Simulation summary

Formula	Space group	System	Functional	Remark	Result
hexagonal ordered W₀.₇₅Mo₀.₂₅C	#187	-	rev-vdW-DF2	-	density of states within about 0.4 eV of the Fermi level 0.177 states/eV per atom
Ag2Cu2Al3	R3m	neutral Al vacancy (next to 6 Al and 6 Cu), 28-atom cell	r²SCAN	-	density of states within about 0.4 eV of the Fermi level 0.291 states/eV per atom
tetragonal Ti₂MoAl₅	#123	neutral Mo antisite on the Ti site (site 2 of 2), 32-atom simulation cell	rev-vdW-DF2	-	density of states within about 0.4 eV of the Fermi level 0.667 states/eV per atom
D022 NbAl3	I4/mmm	Sn substituting for Al (site 2 of 2), 1 in 27	HSE	-	density of states within about 0.4 eV of the Fermi level 0.101 states/eV per atom
rhombohedral Hf₆NO	#148	substitutional P on the N site, on 1 of 4 sublattice sites	GGA-PBEsol	-	density of states within about 0.4 eV of the Fermi level 0.519 states/eV per atom
trigonal Ti₃AgS₆	#163	neutral Ti interstitial, 40-atom simulation cell	DFT-LDA	-	density of states within about 0.4 eV of the Fermi level 0.571 states/eV per atom
A15 Nb₃Si	#223	substitutional Cd on the Si site, on 1 of 8 sublattice sites	HSE	-	density of states within about 0.4 eV of the Fermi level 0.842 states/eV per atom
tetragonal Y₂Mn₃FeSi₄	#115	substitutional Ni on the Fe site, on 1 of 4 sublattice sites	GGA-PBEsol	-	density of states within about 0.4 eV of the Fermi level 0.629 states/eV per atom; spin polarisation near the Fermi level -18.78 %; net spin moment of the cell 23.97 μB; largest spin moment on one atom 2.029 μB
tetragonal PtAuCuIn	#119	-	HSE	-	density of states within about 0.4 eV of the Fermi level 0.244 states/eV per atom
USi3	Pm-3m	-	HISS	-	density of states within about 0.4 eV of the Fermi level 0.491 states/eV per atom
trigonal Y₃Sb₂Se	#164	substitutional I on the Se site, on 1 of 4 sublattice sites	r²SCAN	-	density of states within about 0.4 eV of the Fermi level 0.351 states/eV per atom
tetragonal Ti₃Pd₅	#123	substitutional As on the Ti site (next to 10 Pd and 4 Ti), doped with 8.33% arsenic	r2SCAN+rVV10	-	density of states within about 0.4 eV of the Fermi level 0.760 states/eV per atom
tetragonal ZrS	#129	substitutional Cl on the S site, on 1 of 16 sublattice sites	GGA-PBEsol	-	density of states within about 0.4 eV of the Fermi level 0.584 states/eV per atom
tetragonal Yb₂Au₂Pb	#127	-	r²SCAN	doubtful: the average over energy may be far from the value at the Fermi level itself, and can even change the other way	density of states within about 0.4 eV of the Fermi level 4.596 states/eV per atom
tetragonal ScZrRuGa	#99	neutral Zr antisite on the Ga site, 32-atom simulation cell	r²SCAN	-	density of states within about 0.4 eV of the Fermi level 0.510 states/eV per atom
tetragonal Mg₂NiAg	#123	substitutional Zn on the Ag site, on 1 of 8 sublattice sites	DFT-LDA	-	density of states within about 0.4 eV of the Fermi level 0.418 states/eV per atom